Computed values

Compound & Symmetry & Functional & Result \\
\hline
NASICON CuTi$_2$(PO$_4$)$_3$ & - & hybrid DFT (HSE06) & calculated minimum direct energy gap 2.13 eV; calculated fundamental gap including spin–orbit effects 2.11 eV \\
Sr3(SeO3)2Cl2 & C2 & hybrid DFT (HSE06) & calculated minimum direct energy gap 5.69 eV; calculated fundamental gap including spin–orbit effects 5.68 eV \\
BaAl$_2$Sb$_2$ & R-3m & hybrid DFT (HSE06) & calculated minimum direct energy gap 0.73 eV; calculated fundamental gap including spin–orbit effects 0.05 eV; calculated smallest same-k valence-to-conduction gap with SOC 0.70 eV \\
C$_{12}$H$_{14}$N$_6$Ni & P-1 & hybrid DFT (HSE06) & calculated minimum direct energy gap 4.49 eV; calculated fundamental gap including spin–orbit effects 4.48 eV \\
SrLu2F8 & C2/m & DFT (r2SCAN) & calculated minimum direct energy gap 7.61 eV \\
Cs$_2$RbNpF$_8$ & I-4m2 & hybrid DFT (HSE06) & calculated minimum direct energy gap 3.38 eV \\
Li$_3$Mg$_2$ReO$_6$ & C2/m & hybrid DFT (HSE06) & calculated minimum direct energy gap 1.80 eV \\
C$_{11}$H$_9$F$_3$RuS & P-1 & hybrid DFT (HSE06) & calculated minimum direct energy gap 5.21 eV; calculated fundamental gap including spin–orbit effects 5.20 eV \\